Q: What does transition-state theory on rev-vdW-DF2//r2SCAN+rVV10 (no better than guessing on published processes) give for the initial uptake of bis(ethylcyclopentadienyl)ruthenium after the inhibitor butanethiol (100 Pa; a full layer wherever it stays) on wurtzite CoO(0001) with 5.7 bridging OH per nm² (a model of cobalt's native oxide) versus methylated amorphous SiO2 (a model of SiOCH), with 2.8 Si-CH3 and 1.4 OH per nm² (at 10 Pa precursor) (remark: this method missed its lab check on sticking probabilities; first steps on ideal surfaces, not a film's selectivity; one patch of a glass that a learned potential made; the slab may have a lower form; this approach missed its lab check on selectivity; this method nearly closes the oxide's gap; uptake on SiOCH may be too high; uptake on oxidised Co may be too low)?
A: The log₁₀ of the uptake-rate ratio of oxidized Co to SiOCH at 250 °C is -48.0 and the log₁₀ of the uptake-rate ratio of oxidized Co to SiOCH at 350 °C is -41.0.